Formula & Space group & Case & Theory & Remark & Result \\
\hline
Co$_3$Cu$_4$ & R$\bar{3}$m, #166 & substitutional Ni impurity at the Cu site (next to 6 Co and 6 Cu), 25% Ni & r2SCAN & - & DOS near E$_F$ (about ±0.4 eV) 0.726 states/eV per atom; electron spin polarization in an energy window around E$_F$ -62.05 %; net spin magnetization integrated over the cell 6.131 μB; max. atomic spin moment m$_s$ 1.946 μB \\
ScPd$_5$Te & P4/mmm, #123 & substitutional Cl impurity at the Te site, 1 in 4 & r²SCAN+SOC & doubtful: it includes the strain energy of another functional's geometry & substitution energy 0.97 eV \\
TaNb$_{14}$Rh & P4/mmm, #123 & neutral Rh antisite on the Nb site (site 5 of 5), 32-atom cell & r2SCAN & - & DOS near E$_F$ (about ±0.4 eV) 0.998 states/eV per atom \\
SiAs$_2$ & - & neutral vacancy on the As sublattice (site 3 of 4) in a sheet, 48-atom cell & r2SCAN & - & valence band maximum below the vacuum level 5.46 eV \\